Calculated properties

Formula & Case & Method & Remark & Average length of the stretching bonds [Å] \\
\hline
hydroxylated α-cristobalite SiO$_2$(101) (single silanols, 4.9 OH/nm²) & band of the O-H stretch of OH bonded to Si (one mode per cell) at the reacting site after the step O-HfCl3* + glycol → O-HfCl2(OCH2CH2OH)* + HCl (earlier: HfCl4 binds at O-H and loses Cl as HCl), simulation cell of 1.6 nm² & rev-vdW-DF2 & the product may have lower forms & 0.973 \\